First-principles data

Formula; Space group; Method; Result
Ba5O6Y; C2/m; r2SCAN; density of states at the Fermi level 0.16 per eV per atom
Au3In2Li3; R3m; r2SCAN; "real part of the dielectric function at 633 nm -11; ε″(633 nm) 13"
C24H16Cl2Cu2N2O2; P-1; r2SCAN+rVV10; "principal EFG component Vzz at the Cl site 6.75 ×10²¹ V/m²; ηQ(Cl) 0.90; Cl NQCC (absolute value) 13.3 MHz; highest pure quadrupole resonance frequency of chlorine 7.51 MHz"
Cu2La4Pd5; P2/m; r2SCAN; "principal EFG component Vzz at the Cu site 6.59 ×10²¹ V/m²; ηQ(Cu) 0.28; Cu NQCC (absolute value) 35.0 MHz; highest pure quadrupole resonance frequency of copper 17.8 MHz"
K3TlNp2O9; P-3m1; r2SCAN; "closest Np–O contact distance 2.00 angstrom; closest Tl–O contact distance 2.25 angstrom; closest K–O contact distance 2.98 angstrom"
BaAl(BO3)F2; P63/m; r2SCAN; "Al NQCC (absolute value) 5.50 MHz; highest pure quadrupole resonance frequency of aluminum 1.65 MHz; principal EFG component Vzz at the B site 2.56 ×10²¹ V/m²; ηQ(B) 0.00; B NQCC (absolute value) 2.51 MHz; highest pure quadrupole resonance frequency of boron 1.26 MHz"
AgLa2Pt4Zn3; P-4m2; r2SCAN; "imaginary part of the interband dielectric function at 3 eV 13; imaginary part of the interband dielectric function at 5 eV 6.5"
Hf7SiO16; P-1; r2SCAN; "G 79.0 GPa; Young's modulus (Y) 204 GPa; Poisson ratio (ν) 0.29; density 9.44 g/cm^3; hydrostatic bulk modulus 148 GPa; elastic anisotropy (universal index) 1.4"